Calculated properties

[HSEsol] RuSi2Al6 in P-62m, no. 189: density of states within about 0.2 eV of the Fermi level = 0.232 states/eV per atom
[SCAN] SnSi4 in Imma: density of states within about 0.2 eV of the Fermi level = 0.104 states/eV per atom
[PBEsol] TaCu2Ga3 in P4/mmm: density of states within about 0.2 eV of the Fermi level = 0.423 states/eV per atom, Drude plasma energy (mean over directions) = 5.609 eV, Drude plasma energy (in the basal plane) = 5.591 eV, Drude plasma energy (along c) = 5.645 eV, resistivity times mean free path, ρλ (mean over directions) = 10.44 10⁻¹⁶ Ω m², resistivity times mean free path, ρλ (in the basal plane) = 10.68 10⁻¹⁶ Ω m²
[HSE06] FeCo2PdN in P4/mmm, no. 123: density of states within about 0.2 eV of the Fermi level = 0.241 states/eV per atom, spin polarisation near the Fermi level = -70.01 %, largest spin moment on one atom = 3.297 μB
[r2SCAN+SOC] TiHfMoC3 in Imm2, no. 44: density of states within about 0.2 eV of the Fermi level = 0.316 states/eV per atom
[PBEsol] ZrTiAs in I4/mmm, no. 139, at 5 GPa: density of states within about 0.2 eV of the Fermi level = 0.529 states/eV per atom
[WC] CaZrIr2Al in I-4m2: density of states within about 0.2 eV of the Fermi level = 0.503 states/eV per atom
[LDA] cobalt monoboride in Cmcm, no. 63, +1.12% shear strain between [010] and [100]: density of states within about 0.2 eV of the Fermi level = 0.354 states/eV per atom, mean Fermi velocity = 3.210 10⁵ m/s
[mBEEF] MgHf3N4 in Pm-3m, no. 221: density of states within about 0.2 eV of the Fermi level = 0.140 states/eV per atom
[PBEsol] MoNi5 in Cmmm, no. 65, at 8 GPa: density of states within about 0.2 eV of the Fermi level = 0.880 states/eV per atom
[HSE06] TaTiSi2C4 in P3m1, no. 156: density of states within about 0.2 eV of the Fermi level = 0.222 states/eV per atom
[SG4] LaCu2Ni3 in P6/mmm, no. 191: density of states within about 0.2 eV of the Fermi level = 0.584 states/eV per atom